Calculated properties

With r2SCAN with semicore states, we obtain for a Ga atom (bonded to 5 O at 1.87 to 1.99 Å) in amorphous InGaZnO4 (defect-free, quenched sample 2) (remark: such values missed their lab check; a learned potential made the glass) a ⁷¹Ga quadrupolar coupling constant C_Q of 11.4 MHz.